DFT results

1. Ru₂CaAs₂ in I4/mmm, No. 139, Ge_As, site fraction 1/10: PET-OMAD-S (machine-learned potential) substitution energy 0.08 eV
2. beta-B₃Si, Bi_Si (site 1 of 2), site fraction 1/16: DFT-HSE06 substitution energy 2.87 eV
3. RhLaAsO in P4/nmm, No. 129, Sb_As, site fraction 1/8: DFT-PBEsol substitution energy 0.54 eV
4. InSnI3 in Cmcm, Br substituting for I (site 2 of 2), 1 in 18: BEEF-vdW (remark: doubtful: it includes the strain energy of another functional's geometry) substitution energy -0.33 eV